Calculated properties

MgLi$_2$SnSe$_4$ (No. 82); r2SCAN; hole effective mass (harmonic mean over directions) 0.603 m_e
Cd$_2$Ge$_3$O$_8$ (No. 12); r2SCAN (remark: doubtful); hole effective mass (harmonic mean over directions) 1.867 m_e
WGeO$_4$ (No. 123); LAK; DOS near E$_F$ (about ±0.2 eV) 0.583 states/eV per atom
MgLa2Co2 (Cmmm), +1.2% uniaxial strain along [001]; r2SCAN; net spin moment 0.39 μB/atom
InScPt$_2$Ga$_2$ (No. 164); LDA; DOS near E$_F$ (about ±0.2 eV) 0.462 states/eV per atom
MnCo$_2$Tl$_3$ (No. 123); SevenNet-0 (machine-learned potential); formation enthalpy 0.55 eV atom⁻¹
In$_2$SSe$_2$ (No. 160); evGW@r2SCAN; theoretical band gap E$_g$ 0.87 eV
MnAu5 (Pmmn), spins ferromagnetic; LDA; net spin moment 0.71 μB/atom
Hg$_2$GeSiP$_4$ (No. 82); r2SCAN; formation enthalpy -0.06 eV atom⁻¹
HfTi2Zn2Al2 (Cm), Cm order with 50% unlike pairs; r2SCAN; cell volume per atom 16.3 Å^3/atom
AlInTeS$_5$ (No. 1); r2SCAN (remark: doubtful: it includes the strain energy of another functional's geometry); formation enthalpy -0.56 eV atom⁻¹
HfTiBr$_6$ (No. 225); r2SCAN (remark: not the ground state); second-order elastic constant C$_{44}$ 12.86 GPa; max. atomic spin moment m$_s$ 1.545 μB; Poisson's ratio from the Hill-averaged bulk and shear moduli 0.253; longitudinal sound velocity v$_l$ (polycrystalline) 3.880 km/s; isotropic aggregate V$_S$ 2.231 km/s; elastic Debye temperature θ$_D$ 223.2 K